DFT results

crystal  system  theory  remark  result
the aqueous cleavage of the Si-Si bond of SiH3-SiH3 (a cluster model of silicon) by F⁻  6 further explicit waters, etchant at 1 mol/L, associative path  LC-ωPBE-D3(BJ)/SMD//B3LYP-D4  this method missed its lab check; no saddle was found, so a constrained structure stands in for it  ΔG(separated reactants → TS2) for Si–Si bond cleavage at 25 °C 104.1 kJ/mol; relative Gibbs energy of the third transition state (Si-O bond formation, 25 °C, separated reactants = 0) 103.3 kJ/mol
rupture of the Si–Br bond of the post-halogen-etch silicon model cluster Si(SiH$_{3}$)$_{3}$–Br by NH$_{3}$(aq)  3 additional explicit water molecules, 1 M etchant, associative mechanism  LC-ωPBE-D3(BJ)/SMD//B3LYP-D4  this method missed its lab check; no saddle was found, so a constrained structure stands in for it  Gibbs energy of the Si–Br cleavage transition state (TS2) at 25 °C measured from the reactants at infinite separation 23.0 kJ/mol
oxidation of the Ge–Si bond in Ge(SiH$_{3}$)$_{2}$(OH)-SiH$_{3}$ (a cluster model of SiGe) by aqueous H$_{2}$O$_{2}$ in the presence of F⁻  3 additional explicit water molecules, 1 M preassociated etchant, stepwise oxidation  LC-ωPBE-D3(BJ)/SMD//B3LYP-D4  this method missed its lab check; no saddle was found, so a constrained structure stands in for it  Gibbs energy of the Ge–Si cleavage transition state (TS2) at 25 °C measured from the reactants at infinite separation 62.7 kJ/mol; free energy of the third transition state (Si–O bond forming, hydrogen transfer) with respect to the isolated reactants at 25 °C 56.9 kJ/mol
aqueous cleavage of the Si-O bond of SiH2(SiH3)-OH (a cluster model of silicon) by F⁻  3 additional explicit water molecules, 1 M etchant, associative mechanism  PBE0-D3(BJ)/SMD//B3LYP-D4  this method missed its lab check; no saddle was found, so a constrained structure stands in for it; in ωB97M-V/SMD it lies below a neighboring minimum, so is no barrier from that side  free energy of the second transition state (Si–O bond breaking and hydrogen transfer) with respect to the isolated reactants at 25 °C 80.2 kJ/mol
the aqueous cleavage of the Si-O bond of Si(OH)2F-OSi(OH)3 (a cluster model of SiO2) by water  6 further explicit waters, in pure water, associative path  ωB97M-V/SMD//B3LYP-D4  this method missed its lab check; in ωB97M-V/SMD it lies below a neighboring minimum, so is no barrier from that side  ΔG(separated reactants → TS2) at 25 °C (H transfer) 33.3 kJ/mol; Gibbs free energy of the fourth transition state (Si-O bond cleavage) relative to the separated reactants at 25 °C 35.0 kJ/mol
OH⁻ attack on a GeH$_{2}$F-SiH$_{3}$ cluster representing SiGe with Ge–Si bond rupture in aqueous medium  3 additional explicit water molecules, 1 M etchant, associative mechanism  PBE0-D3(BJ)/SMD//B3LYP-D4  this method missed its lab check; no saddle was found, so a constrained structure stands in for it  Gibbs energy of the Ge–Si cleavage transition state (TS2) at 25 °C measured from the reactants at infinite separation 86.5 kJ/mol; relative Gibbs energy of the third transition state (Ge-O bond formation, 25 °C, separated reactants = 0) 81.7 kJ/mol